PdHfSi₂ (No. 26) was studied in r2SCAN, where its volume per atom equals 16 A^3/atom.
A neutral vanadium vacancy in VMg₂O₃ (No. 71) (48-atom cell) was studied in PBEsol (remark: doubtful: the moment doesn't fit the electron count, so bands are partly filled on this k-mesh), where its total spin moment m_s of the cell equals 1.74 μ_B and its highest spin magnetic moment among all atomic sites equals 2.040 μ_B.
La₈P₄Se₂S (No. 12) was studied in PET-OMat-S (machine-learned potential), where its volume per atom equals 29 A^3/atom.
Within r2SCAN, a neutral La-on-Y antisite defect in GaInYLa (No. 99) (32-atom cell, from the pure elements) is found to have an E_form of 0.2 eV.
The (100) surface of SrAu2Al2 (P4/nmm) (8.9 Å film) was studied in r2SCAN, where its density of electronic states g(E) within roughly 0.2 eV on either side of the Fermi level equals 0.451 states/eV per atom.
A (101̄0)-oriented surface of AlHf₂B₆ (No. 191) (18.5 Å film) was studied in HSE06, where its density of electronic states g(E) within roughly 0.2 eV on either side of the Fermi level equals 0.204 states/eV per atom.
Substitutional Mg on the vanadium site in VLiSe₂ (No. 160) (1 in 7) was studied in MS-B86bl, where its total spin moment m_s of the cell equals 11 μ_B and its highest spin magnetic moment among all atomic sites equals 1.906 μ_B.
Within r2SCAN+D3(BJ), substitutional As on the Se site in MoWS₃Se (No. 164) (1 in 6) (remark: doubtful) is found to have a total spin moment m_s of the cell of 0.343 μ_B and a highest spin magnetic moment among all atomic sites of 0.059 μ_B.
A neutral In vacancy (site 1 of 2) in Al₃Ga₂In₂N₇ (No. 160) (42-atom cell) was studied in r2SCAN+rVV10, where its total spin moment m_s of the cell equals 3 μ_B and its highest spin magnetic moment among all atomic sites equals 0.588 μ_B.
Within WC, a (0001)-oriented slab of Co₃Fe₂ (about 8 Å thick ({111} on the underlying cubic axes), with Ni for the outermost Co) is found to have a net spin moment of 1.9 μ_B/atom.
Within r2SCAN, a (110)-oriented surface of AgKCsSb (No. 40) (5.1 Å film) is found to have a mean distance to the closest neighbouring atom of 3.101 Å, a z_max − z_min of the slab's atomic positions of 4.309 Å and a separation of the closest pair of atoms of 2.596 Å.
Ga₄NP₂As (No. 115) was studied in r2SCAN, where its calculated maximum gap around the Fermi energy equals 0.655 eV and its calculated E_LUMO − E_HOMO equals 0.655 eV.
The (110) surface of NbCo2Al3 (P4/mmm) (6.0 Å film) was studied in r2SCAN, where its calculated band-gap energy equals 0.0 eV.
Within LDA, substitutional Bi on the Se site in GeSe₂ (No. 122) (1 in 32) is found to have a total spin moment m_s of the cell of 1 μ_B and a highest spin magnetic moment among all atomic sites of 0.244 μ_B.
Within HSE06, substitutional S on the Sb site in Ca₂RaSb₂ (No. 164) (1 in 12) (remark: doubtful: it includes the strain energy of another functional's geometry) is found to have a substitution energy E_sub of -0.6 eV.
Within SevenNet-l3i5 (machine-learned potential), a (110)-oriented surface of CdKRbO₂ (No. 107) (8.5 Å film) is found to have a surface energy σ of 0.1 J/m².
NiCs₂Br₅ (No. 107) was studied in r2SCAN+rVV10 (remark: doubtful: it includes the strain energy of another functional's geometry), where its ΔH_f equals -1.5 eV/atom.
Within LDA, a (100)-oriented surface of PtRh₃ (No. 139) (9.5 Å film) is found to have a WF of 5.6 eV.
Within HSE06, a (100)-oriented surface of BaAs₃ (No. 14) (12.9 Å film) is found to have an IP of 4.0 eV.
Within HISS, the (11-20) surface of NbAu2 (P6/mmm) (4.6 Å film) (remark: doubtful) is found to have a WF of 4.9 eV.
Within PBEsol, a (112̄0)-oriented surface of Al₂CrNb₃C₂ (No. 156) (6.1 Å film) is found to have a density of electronic states g(E) within roughly 0.2 eV on either side of the Fermi level of 0.729 states/eV per atom, a spin polarization around the Fermi energy of 6.07 % and a highest spin magnetic moment among all atomic sites of 1.648 μ_B.
SbTeSe (No. 12) was studied in PET-OMAD-S (machine-learned potential), where its lowest zone-center optical phonon frequency (negative if imaginary) equals 45.53 cm⁻¹.
Within PBEsol, a (100)-oriented surface of stannite CdCu₂GeSe₄ (No. 121) (11.5 Å film) is found to have a surface energy σ of 0.7 J/m².
Within r2SCAN+rVV10, the (010) surface of Ti6RuCu5 (Cmm2) (13.1 Å film) is found to have a density of electronic states g(E) within roughly 0.2 eV on either side of the Fermi level of 0.782 states/eV per atom.
Pt substituting for Al in MoSi2-type Au2Al (I4/mmm) (1 in 9) was studied in PBEsol, where its density of electronic states g(E) within roughly 0.4 eV on either side of the Fermi level equals 0.282 states/eV per atom.
Zn₂MgSe₃ (No. 156) was studied in r2SCAN, where its a-axis lattice constant equals 4.065 Å, its cell parameter along the c axis equals 9.998 Å, its crystallographic density D_x equals 4.549 g cm⁻³, its mean distance to the closest neighbouring atom equals 2.469 Å and its average distance from Zn to its 4 nearest neighbors equals 2.472 Å.
Within HISS, a (101)-oriented surface of YCa₃ (No. 129) (11.1 Å film) (remark: doubtful: it includes the strain energy of another functional's geometry) is found to have a surface energy σ of 0.6 J/m².
A neutral Al-on-Y antisite defect (next to 5 Al, 6 Y and 4 Zn) in Al₃Zn₂Y₃ (No. 63) (48-atom cell) was studied in HSE06, where its density of electronic states g(E) within roughly 0.4 eV on either side of the Fermi level equals 0.478 states/eV per atom.
Within PBEsol, PtNiNb₂ (No. 12) is found to have a density of electronic states g(E) within roughly 0.4 eV on either side of the Fermi level of 0.922 states/eV per atom.
Within PBEsol, FeNiB (Pmma) is found to have a density of electronic states g(E) within roughly 0.4 eV on either side of the Fermi level of 0.837 states/eV per atom, a spin polarization around the Fermi energy of -43.94 % and a highest spin magnetic moment among all atomic sites of 1.999 μ_B.
Substitutional As on the P site (site 4 of 4) in Zr₇P₄ (No. 2) (1 in 16) was studied in MACE-MPA-0 (machine-learned potential), where its substitution energy E_sub equals 0.5 eV.
ZrPd2Au (I4/mmm) was studied in r2SCAN+SOC, where its density of electronic states g(E) within roughly 0.4 eV on either side of the Fermi level equals 0.329 states/eV per atom.